DFT results

Au2BiScO4 [P-3m1, no. 164], -1.5% (0001) biaxial strain | DFT-r2SCAN | average volume per atom: 16 Å3/atom
KAgTe [P4/nmm, no. 129] | DFT-PBEsol | theoretical VBM–CBM gap: 0.7 eV
NaAgCl2 [P-3m1, no. 164], -2.25% biaxial strain in (0001), no Poisson relaxation | DFT (LDA) | theoretical min. direct gap: 1.370 eV
RbSn2AsBr2 [P-6m2, no. 187] | DFT-PBEsol | average volume per atom: 31 Å3/atom